DFT results

α-cristobalite SiO2(101) with 4.9 single silanols per nm², reaction O-AlH2(NEtMe2)* + NH3 → O-AlH(NH2)(NEtMe2)* + H2 (co-reactant's ligand exchange; following O-H* + AlH3(NEtMe2) → O-AlH2(NEtMe2)* + H2; the grafted Al is bonded to one O of the surface), 1.63 nm² cell
functional: r2SCAN+rVV10
remark: this method missed its lab check on barriers; a lower path may exist
forward barrier from the adsorbed state: 0.59 eV
transition-state energy relative to the separated reactants: -0.18 eV
reverse activation energy relative to the adsorbed products: 0.81 eV

Sb on Ta's site in amorphous TaC, mean over sites
functional: RPBE on r2SCAN geometries
remark: not checked against measurements; a learned potential made the glass
site-substitution energy against elemental bulk Sb and Ta: 4.09 eV

a-Zn2SiO4, reaction Zn-O + HCl → Zn-Cl + H-O of one molecule with one Zn-O bond, one representative bond of length 1.87 Å between the attacked Zn (bound to 4 O) and the departing O (bound to 1 Si and 2 Zn, at 111° and 127° to the bond)
functional: rev-vdW-DF2 on r2SCAN+rVV10 geometries
remark: the same calculation in r2SCAN+rVV10 missed its lab check on reaction energies; a learned potential made the glass; other bonds change too; the search is unsure in glasses with a metal; the molecule falls apart with no barrier; the attacked bond doesn't fully break; includes a lasting rearrangement of the glass
reaction energy relative to the gas-phase molecule and the pristine glass (negative = exothermic): 0.24 eV

substitutional In on an Hf site near the amorphous HfO2/amorphous InGa3Zn2O8 interface, 1.4 Å deep in the a-HfO2 layer measured from interface 2, bonded to 6 O
functional: TASK
remark: one site in one model; the glass itself may hold the carrier; involves a charge at which the stack's own anions bond to each other; not converged with the cell's size; the same calculation in HSE06 missed its lab check
ε(+1/-1) − E_VBM, a-InGa3Zn2O8: 0.07 eV

β-Ga2O3 in C2/m, Be on Ga's site next to In on Ga's site, charge +1, spin 1, on the Ga site with 4 O at a mean 1.84 Å and the Ga site with 6 O at a mean 2.00 Å, about C1 symmetry, nucleus: In with 6 O at 2.06 to 2.26 Å, part of the defect, 2.26 Å from the atom with the most spin
functional: DFT-HSE06
remark: the isotropic part lacks core polarization
¹¹⁵In isotropic hyperfine constant: -38.8 MHz
axial component of the ¹¹⁵In hyperfine tensor, (A∥ − a_iso)/2: -0.77 MHz

cubic BAs in F-43m, carbon on a boron site at a coherent twin boundary (CTB) on (111), rotation-type twin, total supercell charge +1
functional: r2SCAN (VASP)
remark: not checked against measurements; uncertain by about 0.005 eV from the potential step across the fault
dopant segregation energy at the site closest to the fault plane, taken from the side of the polar fault with the lower dopant energy, negative values meaning segregation is favored: 0.009 eV

amorphous SiO2 with one OH group to six Si (modelled as Si36O75H6), reaction Si-O + H2S → Si-SH + H-O of one molecule with one Si-O bond, at one 1.59 Å bond picked as typical, with the attacked Si bonded to 4 O, and the leaving O to 2 Si at an angle of 172° to the bond, with the molecule beside it, before it reacts
functional: r2SCAN+rVV10
remark: the glass is a bond-switching model
atoms-in-molecules (AIM) charge on the Si undergoing attack: 3.27 e
Bader charge on the leaving O atom: -1.65 e
partial charge (Bader) on the molecule's S: 0.06 e
atoms-in-molecules (AIM) net charge of the transferred hydrogen: -0.04 e

orthorhombic-phase Hf0.5Zr0.5O2 with TiN(111) top and bottom electrodes and 5.6 O atoms added per nm², O atom (bonded to 2 Hf at 2.05 to 2.30 Å and 2 Zr at 2.10 to 2.46 Å; 2.5 Å from the defect's centre; 4.1 Å into the orthorhombic Hf0.5Zr0.5O2 from the electrode's outer plane that the polarization points away from) at an O vacancy (4.0 Å into the orthorhombic Hf0.5Zr0.5O2 from the electrode's outer plane that the polarization points away from) in a stack
functional: LAK ΔSCF on r2SCAN geometries
remark: atoms' shifts narrowly missed their lab check; one small model of the interface; the oxide has a head-to-head domain wall; the shift's zero is unsure by a few tenths of an eV
O 1s core-level binding-energy shift relative to the mean line 3 to 5.5 Å from the metal in the defect-free orthorhombic Hf0.5Zr0.5O2: -0.36 eV

PH3 on Ge(100)(2×1) with a single SH and a single H on each dimer, the SH groups aligned on one side of the row, non-dissociative adsorption, θ = 0.78 nm⁻²
functional: r2SCAN+rVV10
d_min(P_ads···Ge_surf), nonbonded: 3.70 angstrom
largest Δr(P–H) upon adsorption: -0.001 angstrom

amorphous indium gallium zinc oxide with an atomic ratio of In:Ga:Zn = 4:1:1, O atom (bonded to 2 In, 1 Ga and 1 Zn at 1.83 to 2.62 Å), defect-free, melt-quenched sample 7
functional: r2SCAN with semicore states
remark: such values missed their lab check; a learned potential made the glass; the sign means little, as η is near 1
¹⁷O NMR quadrupolar coupling parameter C_Q: -3.90 MHz

cubic Mo3Si in Pm-3n, vacancy-assisted Ir migration, Mo-site species + V_Mo pair, chemical-potential range cut off by elemental precipitation or spontaneous vacancies, stability against other compounds not imposed
functional: optB86b-vdW on r2SCAN geometries
remark: the same calculation in r2SCAN missed its lab check; an upper bound; diffusion in real samples may be far faster
Mo-rich activation energy for diffusion via equilibrium vacancies: 4.15 eV
Si-rich activation energy for diffusion via equilibrium vacancies: 3.75 eV

4H-SiC, (Mg_Si + Si_C) complex, on the quasi-cubic site of C and the quasi-cubic site of Si, net spin 0 μB at charge 0 and 1 μB at charge -1
functional: DFT-r2SCAN
remark: this method missed its lab check
transition level ε(0/−) measured from the VBM: 1.13 eV
transition level ε(0/−) measured down from the CBM: 1.48 eV

orthorhombic TiSi2 in Cmcm, freestanding 1.51-nm-diameter nanowire oriented along the [001] direction, 45 atoms/cell, cell formula Ti15Si30
functional: PBEsol on rescaled r2SCAN geometries
remark: not checked against measurements
E − E_bulk per atom at 0 K: 0.488 eV/atom
(E − E_bulk)/A at 0 K (A the nominal surface area): 2.10 J m⁻²

cobalt at the (001) twist boundary (Σ5) of fcc iridium, substitutional at Ir site, 2.71 solute atoms/nm²
functional: DFT-r2SCAN
shortest Co-Ir contact: 2.65 angstrom
Bader-analysis charge state of the cobalt solute (negative = electrons gained): 0.57 e
grain boundary expansion relative to the clean boundary, measured along the boundary normal: -0.06 angstrom

dimerized silicon (100)-(2×1) with one Si–H bond per dimer atom, reaction Si-H* + BCl3 → Si-Cl* + BHCl2 (ligand's swap with surface hydrogen), lateral cell size 1.18 nm²
functional: r2SCAN+rVV10
ΔZPE‡ relative to the adsorbed pre-reaction complex: 0.03 eV
zero-point vibrational energy (ZPVE) correction to the transition state energy with respect to the isolated reactants: 0.04 eV
zero-point vibrational energy (ZPVE) correction to the adsorption energy prior to reaction: 0.01 eV
ZPE correction to the reaction energy from separated reactants to separated products: 0.03 eV

wurtzite AlN in P6_3mc, Fe_Al, total magnetic moment 4 μB for q = +1 and 5 μB for q = 0
functional: DD-r2SCAN
mass-weighted displacement ΔQ between charge states +1 and 0: 0.90 amu^½ Å
largest single-atom relaxation between charge states +1 and 0: 0.07 angstrom